| compound | space group | case | theory | result |
|---|---|---|---|---|
| SnHfO4 | Pmmm, No. 47 | - | HISS | calculated Eg 5.1 eV |
| Mg2Hg2ZnS5 | R3m, No. 160 | -1.5% biaxial strain in the (11-20) plane | PBEsol+U | calculated min. direct gap 0.500 eV |